BEEF-vdW on rescaled rev-vdW-DF2 geometries run on N diffusion toward the bulk at the Si/Ti-terminated (131) face of TiSi₂ in the C54 phase, axes a < b < c, the most weakly bound atom of an adsorbed layer of 5.4 N atoms/nm² (4 per cell), with the others left on the surface, from its most stable site up to 2.15 Å deep to that 2.15 to 4.3 Å deep (remark: not checked against measurements; metastable, as a structure with a displaced host atom lies lower) finished: overall energy barrier without zero-point correction = 2.04 eV
BEEF-vdW on rescaled rev-vdW-DF2 geometries run on inward diffusion of C at the Sc-terminated ScSi(010) surface, axes c < a < b, 1.7 C atoms/nm², from its most stable site up to 2.15 Å deep to that 2.15 to 4.3 Å deep (remark: not checked against measurements; a host atom moved far off its site) finished: overall energy barrier without zero-point correction = 1.60 eV
RPBE//r²SCAN+rVV10 run on hydroxylated monoclinic ZrO₂(001) with 7.5 bridging OH/nm², reaction O-H* + Ta(NMe2)5 → O-Ta(NMe2)4* + HNMe2 (first ligand exchange), lateral cell area of 1.07 nm² (remark: r2SCAN+rVV10 missed its lab check on barriers; the path ends above the lowest product, and the step's own rise may be far lower) finished: effective energy barrier including the desorption step (largest climb from any state to any later state) = 1.83 eV
RPBE on rescaled rev-vdW-DF2 geometries run on inward diffusion of C at the Ti(0001) surface, 1.9 C atoms/nm², from its most stable site up to 2.15 Å deep to that 2.15 to 4.3 Å deep (remark: the same calculation in rev-vdW-DF2 missed its lab check; magnetic, but relaxed without spin; a whole plane shifted sideways, so it may depend on the slab's size) finished: overall energy barrier without zero-point correction = 1.43 eV
r²SCAN+rVV10 run on hydroxylated monoclinic HfO₂(1̄11), with 2.3 terminal OH and 2.3 bridging OH per nm², reaction O-H* + O-SiH2(NEt2)* → (O)2SiH2* + HNEt2 (later ligand exchange; following O-H* + SiH2(NEt2)2 → O-SiH2(NEt2)* + HNEt2; the grafted Si is bonded to one O of the surface), lateral cell size 1.31 nm² (remark: this method missed its lab check on barriers; other bonds change too; the path ends above the lowest product, and the step's own rise may be far lower) finished: overall E_a (max. rise from any state to a later state, incl. desorption) = 1.29 eV
HSE06-D3(BJ)//r²SCAN+rVV10 run on OH-terminated α-cristobalite SiO₂(101) with 4.9 OH nm⁻² as single silanols, reaction Sn-O-H* + Zr(NMe2)4 → Sn-O-Zr(NMe2)3* + HNMe2 (next cycle's ligand exchange; following O-H* + SnCl4 → O-SnCl3* + HCl and then O-SnCl3* + H2O → O-SnCl2(OH)* + HCl and then O-SnCl2(OH)* + H2O → O-SnCl(OH)2* + HCl and then O-SnCl(OH)2* + H2O → O-Sn(OH)3* + HCl; the grafted Sn is bonded to one O and one OH of the surface), lateral cell size 1.63 nm² (remark: r2SCAN+rVV10 missed its lab check on barriers; no saddle was found; the barrier from the intact adsorbed state is unknown; the starting surface has a lower form) finished: overall E_a (max. rise from any state to a later state, incl. desorption) = 1.17 eV
HSE06-D3(BJ)//r²SCAN+rVV10 run on β-Si₃N₄ (0001) surface with NH₂ and NH densities of 6.0 and 6.0 nm⁻², respectively, reaction N-H* + N-Si(SiCl3)Cl2* → (N)2Si(SiCl3)Cl* + HCl (later ligand exchange; following N-H* + Si2Cl6 → N-Si(SiCl3)Cl2* + HCl; the grafted Si is bonded to one NH of the surface; SiCl3 = trichlorosilyl), lateral cell area of 1.50 nm² (remark: r2SCAN+rVV10 missed its lab check on barriers; may be largely strain; other bonds change too; the path ends above the lowest product, and the step's own rise may be far lower; the saddle may be that of another motion) finished: effective energy barrier including the desorption step (largest climb from any state to any later state) = 1.88 eV
HSE06-D3(BJ)//r²SCAN+rVV10 run on (100) facet of HfF₄, ligand transfer F* + AlCl3 → Cl* + AlFCl2, which hands Cl to a top Hf atom (originally bonded to 6 F), A = 1.52 nm² per surface cell (remark: r2SCAN+rVV10 missed its lab check on barriers; a more strongly bound state lies off this path) finished: overall activation barrier including product desorption (maximum energy increase from any state to a subsequent one) = 1.90 eV
HSE06-D3(BJ)//r²SCAN+rVV10 run on α-Al₂O₃(0001), hydroxylated, 15.3 bridging OH groups/nm², reaction O-H* + TaCl5 → O-TaCl4* + HCl (first ligand exchange), lateral cell area of 1.37 nm² (remark: r2SCAN+rVV10 missed its lab check on barriers; a lower path may exist; the path ends above the lowest product, and the step's own rise may be far lower) finished: effective energy barrier including the desorption step (largest climb from any state to any later state) = 0.90 eV
HSE06-D3(BJ)//r²SCAN+rVV10 run on (110) surface of ZnF₂ with one extra ZnF₂ unit, ligand transfer F* + SiHCl(CH3)2 → Cl* + SiHF(CH3)2, which hands Cl to the added Zn atom (originally bonded to 5 F), A = 1.65 nm² per surface cell (remark: r2SCAN+rVV10 missed its lab check on barriers; a more strongly bound state lies off this path; the product has a lower form) finished: overall activation barrier including product desorption (maximum energy increase from any state to a subsequent one) = 0.99 eV
rev-vdW-DF2//r²SCAN+rVV10 run on F/H-terminated AlN(101̄0) (one F per surface Al, one H per surface N), etch step *Al + *NH2 + HBr(g) → *Al-Br + NH3(g) (HBr turning NH2 into NH3; once the site has reacted with 1 HBr), 0.93 nm² slab model (remark: not checked against measurements; a higher saddle may lie on the way; a lower path may exist; includes a rearrangement after desorption; includes the relief of any strain from the step before; the reference surface relaxed to a lower form; the saddle covers only a later part of the step) finished: overall E_a (max. rise from any state to a later one, incl. desorption) = 2.87 eV
r²SCAN+rVV10 on rescaled rev-vdW-DF2 geometries run on near-surface diffusion of Cl deeper into Al/Ru-terminated RuAl(110), chlorine at 1.3 atoms/nm², surface-to-subsurface, from the lowest-energy surface site to the lowest-energy site 2.15–4.3 Å deep (remark: not checked against measurements; the slab may have a lower magnetic state; the saddle leads to a state with a displaced host atom) finished: overall energy barrier without zero-point correction = 7.24 eV
r²SCAN+rVV10 on rescaled rev-vdW-DF2 geometries run on N in-diffusion at Mo(321) (stepped surface), weakest-bound N_ads of 3 per cell (5.4 atoms nm⁻²), starting in the first 2.15 Å below the surface and ending 2.15–4.3 Å below it, both at minimum-energy sites, coadsorbates staying on the surface (remark: not checked against measurements) finished: overall energy barrier without zero-point correction = 1.74 eV
rev-vdW-DF2//r²SCAN+rVV10 run on clean TiO₂ anatase (101), etch step *OH + *OH → *O + H2O(g) (H2O forming from OH and a neighbouring OH; once the site has reacted with 2 HBr), 1.16 nm² slab model (remark: not checked against measurements; a higher saddle may lie on the way; includes a rearrangement after desorption; the initial surface may have a lower form) finished: overall E_a (max. rise from any state to a later one, incl. desorption) = 1.12 eV
RPBE on rescaled rev-vdW-DF2 geometries run on hydrogen diffusion from below toward the Pt(111) surface, H overlayer of areal density 10.6 nm⁻² (5 atoms per cell), most weakly held atom rising from its optimal site 2.15 to 4.3 Å beneath the surface to its optimal site no more than 2.15 Å beneath it, remainder left adsorbed (remark: not checked against measurements) finished: overall energy barrier without zero-point correction = 0.06 eV
BEEF-vdW on rescaled rev-vdW-DF2 geometries run on H migration (outward) at PtSi(011) (Si termination), axis order b < a < c, weakest-bound atom of the adsorbed H layer, 10.1 nm⁻² or 8 per cell, with the others on the surface, most stable site (depth 2.37–4.73 Å) to most stable site (depth ≤ 2.37 Å) (remark: not checked against measurements) finished: overall energy barrier without zero-point correction = 0.21 eV
HSE06-D3(BJ)//r²SCAN+rVV10 run on α-AlF₃(112̄0), ligand transfer F* + Hacac → acac* + HF, which hands acac to a top Al atom (originally bonded to 5 F), A = 1.39 nm² per surface cell (remark: r2SCAN+rVV10 missed its lab check on barriers; a lower path may exist; the product has a lower form; the saddle may be that of another motion) finished: overall activation barrier including product desorption (maximum energy increase from any state to a subsequent one) = 1.41 eV
BEEF-vdW on rescaled rev-vdW-DF2 geometries run on O diffusion from a deeper to a shallower site at Ni/Si-terminated NiSi(010), b < a < c, O coverage 1.7 nm⁻², from the lowest-energy site at 2.15–4.3 Å depth to that at ≤ 2.15 Å (remark: not checked against measurements; metastable, as a structure with a displaced host atom lies lower; the saddle leads to a state with a displaced host atom) finished: overall energy barrier without zero-point correction = 0.10 eV
RPBE on rescaled rev-vdW-DF2 geometries run on O diffusing inward at the Si-terminated hexagonal MoSi₂(101̄1) surface, 1.4 O/nm², most stable surface site → most stable subsurface site within the top 2.15 Å (remark: not checked against measurements; the saddle leads to a state with a displaced host atom) finished: overall energy barrier without zero-point correction = 2.71 eV
r²SCAN+rVV10 run on InF3(01-12), ligand transfer F* + GaCl3 → Cl* + GaFCl2, which hands Cl to a top In atom (originally bonded to 6 F), 1.17 nm² cell (remark: this method missed its lab check on barriers; a higher saddle may lie on the way; a more strongly bound state lies off this path) finished: overall activation barrier including product desorption (maximum energy increase from any state to a subsequent one) = 1.85 eV
RPBE//r²SCAN+rVV10 run on Ru(101̄0) with 1.1 Cl/nm² on the terrace, etch step *RuO3 + *Cl → RuO3Cl(g) (the Ru is an adatom, and takes Cl from the terrace), A = 0.92 nm² per surface cell (remark: not checked against measurements; its electronic state is in doubt; r2SCAN+rVV10's magnetism here may be an artefact; the open-shell product is less sure; the saddle may be that of another motion) finished: overall activation barrier including product desorption (maximum energy increase from any state to a subsequent one) = 5.87 eV
HSE06-D3(BJ)//r²SCAN+rVV10 with a CCSD(T) cluster correction run on Ge(111), with one H on each top Ge atom, etch step (*Ge)GeH2(OH) + H(g) → *Ge• + GeH3(OH)(g) (H• breaking the last Ge-Ge back bond), 1.25 nm² cell (remark: this method missed its lab check on barriers; no saddle was found; semilocal DFT tends to lower or remove radicals' barriers) finished: overall activation barrier including product desorption (maximum energy increase from any state to a subsequent one) = 0.30 eV
RPBE//r²SCAN+rVV10 run on (0001) facet of LaF₃, ligand transfer F* + AlCl(CH3)2 → CH3* + AlFCl(CH3), which hands CH3 to a top La atom (originally bonded to 9 F; already with 1 CH3 in place of as many F), A = 1.33 nm² per surface cell (remark: r2SCAN+rVV10 missed its lab check on barriers; a higher saddle may lie on the way; a lower path may exist; the ligand ends on another atom) finished: overall activation barrier including product desorption (maximum energy increase from any state to a subsequent one) = 2.14 eV
rev-vdW-DF2 run on H diffusing outward at the Co(0001) surface in the ferromagnetic state, 14.7 H/nm² adlayer (7 per cell), initial state: weakest-bound atom at its most stable site up to 2.15 Å deep, final state: at its most stable surface site, others adsorbed throughout (remark: not checked against measurements; the saddle leads to a state with another adatom moved) finished: overall energy barrier without zero-point correction = 0.21 eV, ZPE correction to the activation energy = 0.03 eV, prefactor of the rate constant at 300 °C = 9.2e+12 s⁻¹